crystal & case & theory & remark & barrier to the t-phase [meV per formula unit] \\
\hline
polar orthorhombic (Pca21) Hf0.5Zr0.5O2 with Ba on 6.25% of the cation sites and compensating vacancies on 3.12% of the O sites & stress-free, one quasi-random Hf15Zr15Ba2O62 cell, uniform polarization reversal through the tetragonal structure & r²SCAN+rVV10 & not checked against measurements; the tetragonal structure is distorted; the reversed state isn't stable & 43.0 \\
polar Pca2₁ phase of Hf0.5Zr0.5O2 with 12.5 cat.% Nd and compensating vacancies on 3.12% of O sites & zero stress, single Hf14Zr14Nd4O62 SQS, homogeneous polarization switching via the tetragonal phase & r²SCAN+rVV10 & not checked against measurements; the tetragonal structure is distorted; the reversed state isn't stable & 22.0 \\
polar Pca2₁ phase of ZrO2 with 3.12 cat.% Sr and compensating vacancies on 1.56% of O sites & (111) film with εxx = εyy = +2% in the film plane, one Zr31SrO63 SQS supercell, all polar units switched together via the tetragonal phase & r²SCAN+rVV10 & not checked against measurements; the tetragonal structure is distorted; the reversed state isn't stable & 20.8 \\
ZrO2 in the polar orthorhombic Pca2_1 structure with Gd replacing 6.25% and Ga replacing 6.25% of the cations, charge-balanced by vacancies on 3.12% of the O sites & zero stress, single Zr28Gd2Ga2O62 SQS, homogeneous polarization switching via the tetragonal phase & HSE06 on r²SCAN+rVV10 geometries & not checked against measurements; the reversed state isn't stable & 0.1 \\
polar Pca2₁ phase of Hf0.5Zr0.5O2 with 18.8 cat.% Dy and compensating vacancies on 4.69% of O sites & zero stress, single Hf13Zr13Dy6O61 SQS, homogeneous polarization switching via the tetragonal phase & HSE06 on r²SCAN+rVV10 geometries & not checked against measurements; the polar phase is strongly distorted; a more distorted form of the stress-free polar phase is lower; the tetragonal structure is distorted; the reversed state isn't stable & 5.7 \\
polar orthorhombic (Pca21) ZrO2 with Ga on 12.5% of the cation sites and compensating vacancies on 3.12% of the O sites & stress-free, one quasi-random Zr28Ga4O62 cell, uniform polarization reversal through the tetragonal structure & r²SCAN+rVV10 & not checked against measurements; the polar phase is strongly distorted; the reversed state isn't stable & 3.8 \\
polar orthorhombic (Pca21) HfO2 with Yb on 18.8% of the cation sites and compensating vacancies on 4.69% of the O sites & stress-free, one quasi-random Hf26Yb6O61 cell, uniform polarization reversal through the tetragonal structure & HSE06 on r²SCAN+rVV10 geometries & not checked against measurements; the polar phase is strongly distorted; a more distorted form of the stress-free polar phase is lower; the tetragonal structure is distorted; the reversed state isn't stable & 21.0 \\
polar Pca2₁ phase of HfO2 with 18.8 cat.% Sb and compensating vacancies on 4.69% of O sites & zero stress, single Hf26Sb6O61 SQS, homogeneous polarization switching via the tetragonal phase & r²SCAN+rVV10 & not checked against measurements; the tetragonal structure is distorted; the reversed state isn't stable & 50.4 \\
polar orthorhombic (Pca21) ZrO2 with Be on 6.25% of the cation sites and compensating vacancies on 3.12% of the O sites & stress-free, one quasi-random Zr30Be2O62 cell, uniform polarization reversal through the tetragonal structure & r²SCAN+rVV10 & not checked against measurements; the tetragonal structure is distorted; the reversed state isn't stable & 27.9 \\
polar orthorhombic Pca21 phase of ZrO2 in which yttrium replaces 12.5% of the cations, filling consecutive cation planes normal to c one at a time, and 3.12% of the oxygen atoms are removed for charge balance & stress-free Zr28Y4O62 supercell, uniform ferroelectric switching through the tetragonal phase & r²SCAN+rVV10 & not checked against measurements; the polar phase is strongly distorted; the reversed state isn't stable & 1.9 \\
Hf0.5Zr0.5O2 in the polar orthorhombic Pca2_1 structure with Al replacing 12.5% and Ge replacing 6.25% of the cations, charge-balanced by vacancies on 3.12% of the O sites & zero stress, single Hf13Zr13Al4Ge2O62 SQS, homogeneous polarization switching via the tetragonal phase & HSE06 on r²SCAN+rVV10 geometries & not checked against measurements; the polar phase is strongly distorted; the tetragonal structure is distorted; the reversed state isn't stable & 12.5 \\
polar orthorhombic (Pca21) ZrO2 with Ga on 12.5% of the cation sites and Ta on 12.5% of the cation sites & zero stress, single Zr24Ga4Ta4O64 SQS, homogeneous polarization switching via the tetragonal phase & r²SCAN+rVV10 & not checked against measurements; the reversed state isn't stable & 4.1 \\